[LDA] WMo₂N₃ (space group C2/m), +3.6% [100]/[010] shear strain: electronic density of states near the Fermi level (within about 0.4 eV) = 0.469 states/eV per atom